| Compound | Symmetry | System | Method | Result |
|---|---|---|---|---|
| Cd3As2O8 | P-1 | on the lattice of Cu3As2O8 | DFT-r2SCAN | average nearest-neighbor distance ⟨d$_{NN}$⟩ 1.757 Å; mean distance between the cadmium site and the 4 closest atoms 2.158 Å |
| W$_{2}$Al | I4/mcm | fixed Nb$_{2}$Al cell | DFT-r2SCAN | average nearest-neighbor distance ⟨d$_{NN}$⟩ 2.650 Å; mean distance between the tungsten site and the 5 closest atoms 2.729 Å |